TlV₅S₈ in #8 by HSE -> calculated band gap 1.4 eV
calcium orthoarsenate in #166 by HSE -> calculated band gap 6.1 eV
Sr₆Ag₃Fe₅O₁₀Se₄ in #21 by HSE -> calculated band gap 1.1 eV
AsPSe₃ in #46 by HSE -> calculated band gap 1.9 eV